Computed values

r2SCAN gives a Zn atom (bonded to 4 O; 3.26 Å from the defect) at an O vacancy holding two H (charge +2; as one H on metal and a hydroxyl; the missing O was bonded to 3 In and 1 Ga; nearest metals Ga at 1.9 Å, In at 2.3 Å, In at 2.4 Å, In at 2.6 Å and In at 3.5 Å) in low-density non-crystalline InGaZnO4 (mass density 5.53 g/cm³) (remark: not checked against measurements; a learned potential made the glass; includes a lasting rearrangement of the glass; without the cell's charged background, about 0.2 eV higher per unit of positive charge; with the core hole its sign may differ) an initial-state Zn 1s core-level binding energy shift relative to the Zn average in the defect-free film of 0.16 eV and an initial-state zinc 1s core-electron binding energy minus that of the same atom without the defect of 0.21 eV.